transition-state theory on HSE06-D3(BJ)//r2SCAN+rVV10 run on H-covered Si0.25Ge0.75(001)-2×1, reaction H* + H* → H2(g) (recombinative desorption) at neighbouring atoms of two dimers in one row (Si-H and Si-H), surface cell area 2.51 nm² (remark: r2SCAN+rVV10 missed its lab check on barriers; one random arrangement of the alloy) finished: log₁₀ of the first-order rate constant for barrier crossing at 300 °C, in s⁻¹ = -6.4, log₁₀ of the first-order rate constant for barrier crossing at 400 °C, in s⁻¹ = -3.3, log₁₀ of the first-order rate constant for barrier crossing at 500 °C, in s⁻¹ = -1.1
transition-state theory on rev-vdW-DF2//r2SCAN+rVV10 run on AlN(10-10) with adsorbed NH2 (one per top Al) and H (one per top N), reaction N-AlEt2* + NH3 → N-AlEt(NH2)* + C2H6 (co-reactant's ligand exchange; following N-H* + AlEt3 → N-AlEt2* + C2H6; the grafted Al is bonded to one N and one NH2 of the surface), surface cell area 0.93 nm² (remark: r2SCAN+rVV10 missed its lab check on barriers; a higher saddle may lie on the way) finished: log₁₀ of the first-order rate constant for reaction from the adsorbed state, in s⁻¹, at 300 °C = 1.1, log₁₀ of the first-order rate constant for reaction from the adsorbed state, in s⁻¹, at 400 °C = 2.7
transition-state theory on rev-vdW-DF2//r2SCAN+rVV10 run on otherwise adsorbate-free Si(001)-(2×1), reaction GeH3* → GeH2* + H* (decomposition of an adsorbed fragment; the group's H moves to a surface Si atom that is three or more bonds from its site, and its Ge atom bonds to a surface Si atom that is two bonds from its site) at the two atoms of one dimer (Ge-GeH3 and Ge-H), surface cell area 2.36 nm² (remark: r2SCAN+rVV10 missed its lab check on barriers; a bare dimer is flat rather than buckled in some state; a lower path may exist; a spin crossing wasn't calculated; a structure isn't fully relaxed) finished: log₁₀ of the first-order rate constant for barrier crossing at 400 °C, in s⁻¹ = 8.4, log₁₀ of the first-order rate constant for barrier crossing at 600 °C, in s⁻¹ = 9.4, log₁₀ of the first-order rate constant for barrier crossing at 800 °C, in s⁻¹ = 10.0, log₁₀ of the first-order rate constant for barrier crossing at 1000 °C, in s⁻¹ = 10.5
transition-state theory on r2SCAN+rVV10 run on hydroxylated α-cristobalite SiO2(101) surface with a single-silanol density of 4.9 OH/nm², etch step (*NH)3SiF + HF(g) + H2O(g) → (*NH)2SiF2 + *NH2 + H2O(g) (HF breaking the Si-N back bond, with H2O as the proton's relay; NH in place of three of the site's O neighbours), surface unit cell of 1.63 nm² (remark: this method missed its lab check on barriers; a lower path may exist) finished: log10 of the first-order rate constant in s⁻¹ for reaction of the adsorbed reactant at 25 °C = -9.3, log10 of the first-order rate constant in s⁻¹ for reaction of the adsorbed reactant at 250 °C = -0.5, log10 of the first-order rate constant in s⁻¹ for reaction of the adsorbed reactant at 600 °C = 4.2
transition-state theory on ωB97M-V//r2SCAN+rVV10 run on hydroxylated α-Al2O3(0001), with 15.3 bridging OH per nm², reaction O-SiMe2(NMe2)* + H2O → O-SiMe2(OH)* + HNMe2 (co-reactant's ligand exchange; following O-H* + SiMe2(NMe2)2 → O-SiMe2(NMe2)* + HNMe2; the grafted Si is bonded to one O of the surface), 1.37 nm² cell (remark: r2SCAN+rVV10 missed its lab check on barriers) finished: log₁₀ of the first-order rate constant for reaction from the adsorbed state, in s⁻¹, at 300 °C = -2.9, log₁₀ of the first-order rate constant for reaction from the adsorbed state, in s⁻¹, at 400 °C = -0.8
transition-state theory on r2SCAN+rVV10 run on Si(111) whose top-layer Si atoms each carry one H, etch step (*Si)GeHF2 → *SiF + GeHF(g) (GeHF leaving), surface unit cell of 1.15 nm² (remark: this method missed its lab check on barriers) finished: log10 of the barrier-crossing rate constant in s⁻¹ at 25 °C = -8.7, log10 of the barrier-crossing rate constant in s⁻¹ at 250 °C = 0.6, log10 of the barrier-crossing rate constant in s⁻¹ at 600 °C = 5.6
transition-state theory on rev-vdW-DF2//r2SCAN+rVV10 run on Ru(0001) with 1.0 F per nm² on its terrace, etch step *Ru + *F → RuF(g) (the Ru is an adatom, and takes F from the terrace), 1.01 nm² cell (remark: not checked against measurements; its electronic state is in doubt; the products lie above the transition state; the saddle may be that of another motion) finished: log10 of the barrier-crossing rate constant in s⁻¹ at 25 °C = 10.1, log10 of the barrier-crossing rate constant in s⁻¹ at 250 °C = 11.2, log10 of the barrier-crossing rate constant in s⁻¹ at 600 °C = 11.9
transition-state theory on ωB97M-V//r2SCAN+rVV10 run on strained Si0.75Ge0.25(001)-(2×1):H, lattice-matched in plane to Si (strain −1.0%), reaction H* + H* → H2(g) (recombinative desorption) at the two atoms of one dimer (Ge-H and Ge-H), surface cell area 2.36 nm² (remark: r2SCAN+rVV10 missed its lab check on barriers; one random arrangement of the alloy) finished: log₁₀ of the first-order rate constant for barrier crossing at 400 °C, in s⁻¹ = -5.0, log₁₀ of the first-order rate constant for barrier crossing at 600 °C, in s⁻¹ = -0.7, log₁₀ of the first-order rate constant for barrier crossing at 800 °C, in s⁻¹ = 2.0, log₁₀ of the first-order rate constant for barrier crossing at 1000 °C, in s⁻¹ = 3.8
transition-state theory on RPBE//r2SCAN+rVV10 run on W(110) bearing 3.5 terrace F per nm², etch step *WF3 + *F → WF4(g) (the W is an adatom, and takes F from the terrace), surface unit cell of 1.13 nm² (remark: not checked against measurements; the products lie above the transition state) finished: log10 of the barrier-crossing rate constant in s⁻¹ at 25 °C = -3.6, log10 of the barrier-crossing rate constant in s⁻¹ at 250 °C = 3.5, log10 of the barrier-crossing rate constant in s⁻¹ at 600 °C = 7.3
transition-state theory on RPBE//r2SCAN+rVV10 run on aminated monoclinic HfO2(001), with 3.8 bridging NH2 and 3.8 bridging OH per nm², etch step *Hf + *NH2 + HF(g) + NH3(g) → *Hf-F + NH3(g) + NH3(g) (HF turning NH2 into NH3, with NH3 as the proton's relay), 1.06 nm² cell (remark: not checked against measurements; a lower path may exist; the products lie above the transition state; the surface is metastable, as it has a lower form) finished: log10 of the first-order rate constant in s⁻¹ for reaction of the adsorbed reactant at 25 °C = 10.9, log10 of the first-order rate constant in s⁻¹ for reaction of the adsorbed reactant at 250 °C = 11.5
transition-state theory on RPBE//r2SCAN+rVV10 run on β-Si3N4(0001) slab covered with 6.0 F/nm² and 6.0 NH/nm², etch step (*N)2(*NH)SiF + HF(g) + NH3(g) → (*N)2SiF2···*NH2 + NH3(g) (HF adding across the Si-N back bond (to *NH), with NH3 as the proton's relay), 1.50 nm² supercell (remark: r2SCAN+rVV10 missed its lab check on barriers; the products lie above the transition state) finished: base-10 logarithm of the first-order rate constant in s⁻¹ for reaction of the adsorbed reactant at 25 °C = -16.1, base-10 logarithm of the first-order rate constant in s⁻¹ for reaction of the adsorbed reactant at 250 °C = -4.5, base-10 logarithm of the first-order rate constant in s⁻¹ for reaction of the adsorbed reactant at 600 °C = 1.7
transition-state theory on RPBE//r2SCAN+rVV10 run on clean 2×1-reconstructed Si(001) surface with one Sb impurity just beneath the reaction site, reaction PH3(g) → PH2* + H* (dissociative adsorption) at the two atoms of one dimer (bare Si and bare Si), surface cell area 2.36 nm² (remark: r2SCAN+rVV10 missed its lab check on barriers) finished: log₁₀ of the first-order rate constant for reaction from the adsorbed state, in s⁻¹, at 800 °C = 9.5, log₁₀ of the first-order rate constant for reaction from the adsorbed state, in s⁻¹, at 1000 °C = 10.0
transition-state theory on r2SCAN+rVV10 run on clean strained-Si (001) surface (2×1, −3.0% in-plane strain), reaction C (adatom) + Si (top layer) → C (top layer) + Si (adatom) (an adatom's exchange into the top layer), surface cell area 2.22 nm² (remark: not checked against measurements) finished: log₁₀ of the first-order rate constant for barrier crossing at 400 °C, in s⁻¹ = 4.8, log₁₀ of the first-order rate constant for barrier crossing at 600 °C, in s⁻¹ = 6.7, log₁₀ of the first-order rate constant for barrier crossing at 800 °C, in s⁻¹ = 7.9, log₁₀ of the first-order rate constant for barrier crossing at 1000 °C, in s⁻¹ = 8.7
transition-state theory on RPBE//r2SCAN+rVV10 run on RuAl(110) surface carrying 9.0 F atoms per nm² on its terrace, etch step *AlF + *F → AlF2(g) (the Al is an adatom, and takes F from the terrace), surface unit cell of 1.00 nm² (remark: not checked against measurements; its electronic state is in doubt; r2SCAN+rVV10's magnetism here may be an artefact; the products lie above the transition state) finished: log10 of the rate constant of crossing the barrier in s⁻¹ from the start of the path, 25 °C = 11.8
transition-state theory on r2SCAN+rVV10 run on HfF4(100) surface with one added formula unit of HfF4, ligand transfer F* + TiCl4 → Cl* + TiFCl3, which hands Cl to the added Hf atom (originally bonded to 6 F), surface unit cell of 1.52 nm² (remark: this method missed its lab check on barriers; a higher saddle may lie on the way; the products lie above the transition state) finished: log10 of the first-order rate constant in s⁻¹ for reaction of the adsorbed reactant at 150 °C = 10.6, log10 of the first-order rate constant in s⁻¹ for reaction of the adsorbed reactant at 250 °C = 10.9, log10 of the first-order rate constant in s⁻¹ for reaction of the adsorbed reactant at 350 °C = 11.2
transition-state theory on r2SCAN+rVV10 run on clean Si(001)-2×1, with one Sn atom in the nearest like top site that isn't bonded to the site, reaction Si2H6(g) → Si2H5* + H* (dissociative adsorption) at the two atoms of one dimer (bare Si and bare Si), 2.36 nm² cell (remark: this method missed its lab check on barriers) finished: log₁₀ of the first-order rate constant for reaction from the adsorbed state, in s⁻¹, at 800 °C = 10.6, log₁₀ of the first-order rate constant for reaction from the adsorbed state, in s⁻¹, at 1000 °C = 10.8
transition-state theory on RPBE//r2SCAN+rVV10 run on amorphous Si2N2O terminated with 1.7 NH2, 3.4 OH and 3.4 NH groups per nm², etch step (*NH)2(*O)Si(OH) + HCl(g) → (*NH)(*O)SiCl(OH) + *NH2 (HCl breaking the Si-N back bond), site: Si, initial bonds: O 1.62 Å, O 1.66 Å, N 1.70 Å, N 1.73 Å, bond broken: 1.73 Å, cell area: 1.18 nm² (remark: r2SCAN+rVV10 missed its lab check on barriers; a higher saddle may lie on the way; a proton is already shared or passed in the adsorbed state; its edge-sharing tetrahedra may be unusually reactive; one patch of a glass that a learned potential made; one site of one small amorphous model; the saddle covers only a later part of the step; the surface is metastable, as it has a lower form) finished: base-10 logarithm of the first-order rate constant in s⁻¹ for reaction of the adsorbed reactant at 25 °C = -2.8, base-10 logarithm of the first-order rate constant in s⁻¹ for reaction of the adsorbed reactant at 250 °C = 3.8
transition-state theory on RPBE//r2SCAN+rVV10 run on otherwise adsorbate-free Ge(001)-(2×1), reaction SiH2Cl* → SiHCl* + H* (decomposition of an adsorbed fragment; the group's H moves to a surface Ge atom that is bonded to its site, and its Si atom bonds to a surface Ge atom that is bonded to its site) at neighbouring atoms of two dimers in one row (Ge-SiH2Cl and Ge-Cl), surface cell area 2.56 nm² (remark: r2SCAN+rVV10 missed its lab check on barriers; a state with two lone dangling bonds may have a lower, spin-polarized form) finished: log10 of the rate constant in s⁻¹ from the start of the path at 300 °C = 6.1, log10 of the rate constant in s⁻¹ from the start of the path at 400 °C = 7.1, log10 of the rate constant in s⁻¹ from the start of the path at 500 °C = 7.8
transition-state theory on HSE06-D3(BJ)//r2SCAN+rVV10 run on otherwise clean Al0.25Ga0.75N(10-10), reaction CH3* + H* → CH4(g) (recombinative desorption) at two bonded surface atoms (Ga-CH3 and N-H), 1.29 nm² cell (remark: r2SCAN+rVV10 missed its lab check on barriers; one random arrangement of the alloy) finished: log₁₀ of the first-order rate constant for barrier crossing at 700 °C, in s⁻¹ = 0.7, log₁₀ of the first-order rate constant for barrier crossing at 900 °C, in s⁻¹ = 2.8, log₁₀ of the first-order rate constant for barrier crossing at 1100 °C, in s⁻¹ = 4.3
transition-state theory on r2SCAN+rVV10 run on Cu(111) surface, no adsorbates or surface termination groups, reaction Et* → CH2=CH2* + H* (ligand's decomposition on a metal; following C2H6 → Et* + H), surface cell area 0.88 nm² finished: log₁₀ of the first-order rate constant for barrier crossing at 100 °C, in s⁻¹ = 4.7, log₁₀ of the first-order rate constant for barrier crossing at 200 °C, in s⁻¹ = 6.4, log₁₀ of the first-order rate constant for barrier crossing at 300 °C, in s⁻¹ = 7.5, log₁₀ of the first-order rate constant for barrier crossing at 400 °C, in s⁻¹ = 8.3
transition-state theory on rev-vdW-DF2//r2SCAN+rVV10 run on bare GaAs(110), reaction Al(CH3)3(g) → Al(CH3)2* + CH3* (dissociative adsorption; Al(CH3)2 goes to the Ga atom and CH3 to the As atom) at two top atoms that surface each other across a trough (bare Ga and bare As), surface cell area 1.35 nm² (remark: r2SCAN+rVV10 missed its lab check on barriers) finished: log₁₀ of the first-order rate constant for reaction from the adsorbed state, in s⁻¹, at 400 °C = -1.5, log₁₀ of the first-order rate constant for reaction from the adsorbed state, in s⁻¹, at 550 °C = 1.2, log₁₀ of the first-order rate constant for reaction from the adsorbed state, in s⁻¹, at 700 °C = 3.1
transition-state theory on RPBE//r2SCAN+rVV10 run on otherwise H-covered diamond(001)-2×1, reaction CH3* → CH2* + H* (decomposition of an adsorbed fragment; the group's H moves to a surface C atom that is bonded to its site) at the two atoms of one dimer (C-CH3 and bare C), 1.01 nm² cell (remark: r2SCAN+rVV10 missed its lab check on barriers) finished: log₁₀ of the first-order rate constant for barrier crossing at 700 °C, in s⁻¹ = 5.6, log₁₀ of the first-order rate constant for barrier crossing at 900 °C, in s⁻¹ = 6.8, log₁₀ of the first-order rate constant for barrier crossing at 1100 °C, in s⁻¹ = 7.7
transition-state theory on r2SCAN+rVV10 run on F-terminated wurtzite ZnO(10-10) with 11.9 F/nm², ligand transfer F* + B(CH3)3 → CH3* + BF(CH3)2, which hands CH3 to a top Zn atom (originally bonded to 4 F and 1 O), surface unit cell of 1.34 nm² (remark: this method missed its lab check on barriers; the surface is metastable, as it has a lower form) finished: log10 of the first-order rate constant in s⁻¹ for reaction of the adsorbed reactant at 150 °C = 5.8, log10 of the first-order rate constant in s⁻¹ for reaction of the adsorbed reactant at 250 °C = 7.2, log10 of the first-order rate constant in s⁻¹ for reaction of the adsorbed reactant at 350 °C = 8.1
transition-state theory on rev-vdW-DF2//r2SCAN+rVV10 run on otherwise clean Si(001)-2×1, with one P atom just under the site, reaction SiH2Cl* → SiH2* + Cl* (decomposition of an adsorbed fragment; the group's Cl moves to a surface Si atom that is three or more bonds from its site, and its Si atom bonds to a surface Si atom that is two bonds from its site) at the two atoms of one dimer (Si-SiH2Cl and Si-Cl), 2.36 nm² cell (remark: r2SCAN+rVV10 missed its lab check on barriers; a state with two lone dangling bonds may have a lower, spin-polarized form) finished: log₁₀ of the first-order rate constant for barrier crossing at 400 °C, in s⁻¹ = 9.1, log₁₀ of the first-order rate constant for barrier crossing at 600 °C, in s⁻¹ = 9.8, log₁₀ of the first-order rate constant for barrier crossing at 800 °C, in s⁻¹ = 10.2, log₁₀ of the first-order rate constant for barrier crossing at 1000 °C, in s⁻¹ = 10.5
transition-state theory on r2SCAN+rVV10 run on Nb(110) bearing 3.3 terrace F per nm², etch step *NbOF2 + *F → NbOF3(g) (the Nb is an adatom, and takes F from the terrace), surface unit cell of 1.23 nm² (remark: not checked against measurements; its electronic state is in doubt; the products lie above the transition state) finished: log10 of the barrier-crossing rate constant in s⁻¹ at 25 °C = 1.5, log10 of the barrier-crossing rate constant in s⁻¹ at 250 °C = 6.3, log10 of the barrier-crossing rate constant in s⁻¹ at 600 °C = 8.9
transition-state theory on rev-vdW-DF2//r2SCAN+rVV10 run on H/Si(001)-(2×1), H-covered everywhere but the reaction site, reaction SiH2Cl2(g) → SiH2Cl* + Cl* (dissociative adsorption; SiH2Cl goes to the Si atom and Cl to the Ga atom) at the two atoms of one dimer (bare Si and bare Ga), surface cell area 2.36 nm² (remark: r2SCAN+rVV10 missed its lab check on barriers) finished: log₁₀ of the first-order rate constant for reaction from the adsorbed state, in s⁻¹, at 800 °C = 10.5, log₁₀ of the first-order rate constant for reaction from the adsorbed state, in s⁻¹, at 1000 °C = 10.8
transition-state theory on RPBE//r2SCAN+rVV10 run on clean Ge(001)-2×1, reaction P (adatom) + Ge (top layer) → P (top layer) + Ge (adatom) (an adatom's exchange into the top layer), 2.56 nm² cell (remark: not checked against measurements) finished: log₁₀ of the first-order rate constant for barrier crossing at 300 °C, in s⁻¹ = 7.9, log₁₀ of the first-order rate constant for barrier crossing at 400 °C, in s⁻¹ = 8.7, log₁₀ of the first-order rate constant for barrier crossing at 500 °C, in s⁻¹ = 9.2
transition-state theory on RPBE//r2SCAN+rVV10 run on Ir(111) with 1.0 F per nm² on its terrace, etch step *IrF2 + *F → IrF3(g) (the Ir is an adatom, and takes F from the terrace), 1.02 nm² cell (remark: not checked against measurements; a higher saddle may lie on the way; the products lie above the transition state; the saddle may be that of another motion) finished: log10 of the barrier-crossing rate constant in s⁻¹ at 25 °C = 9.3, log10 of the barrier-crossing rate constant in s⁻¹ at 250 °C = 10.6, log10 of the barrier-crossing rate constant in s⁻¹ at 600 °C = 11.3
transition-state theory on r2SCAN+rVV10 run on CaF2(111) facet, ligand transfer F* + BCl3 → Cl* + BFCl2, which hands Cl to a top Ca atom (originally bonded to 7 F), surface unit cell of 1.52 nm² (remark: this method missed its lab check on barriers; a lower path may exist; the products lie above the transition state; the saddle may be that of another motion) finished: log10 of the first-order rate constant in s⁻¹ for reaction of the adsorbed reactant at 150 °C = 8.7, log10 of the first-order rate constant in s⁻¹ for reaction of the adsorbed reactant at 250 °C = 9.5, log10 of the first-order rate constant in s⁻¹ for reaction of the adsorbed reactant at 350 °C = 10.0
transition-state theory on r2SCAN+rVV10 run on otherwise H-covered GaN(0001), reaction NH2* + H* → NH3(g) (recombinative desorption) at two neighbouring top atoms (Ga-NH2 and Ga-H), H on three top atoms in four, 1.05 nm² cell (remark: this method missed its lab check on barriers; the products lie above the transition state; the surface rearranged as it relaxed) finished: log₁₀ of the first-order rate constant for barrier crossing at 700 °C, in s⁻¹ = 5.7, log₁₀ of the first-order rate constant for barrier crossing at 900 °C, in s⁻¹ = 7.1, log₁₀ of the first-order rate constant for barrier crossing at 1100 °C, in s⁻¹ = 8.1
transition-state theory on r2SCAN+rVV10 run on amorphous InGaZnO4 with 6.9 OH per nm², reaction O-Ga(NMe2)2* + H2O → O-Ga(NMe2)(OH)* + HNMe2 (co-reactant's ligand exchange; following O-H* + Ga(NMe2)3 → O-Ga(NMe2)2* + HNMe2; the grafted Ga is bonded to one O and one OH of the surface), 1.16 nm² cell (remark: this method missed its lab check on barriers; a higher saddle may lie on the way; a lower path may exist; one patch of a glass that a learned potential made) finished: log₁₀ of the first-order rate constant for reaction from the adsorbed state, in s⁻¹, at 300 °C = 7.7, log₁₀ of the first-order rate constant for reaction from the adsorbed state, in s⁻¹, at 400 °C = 8.4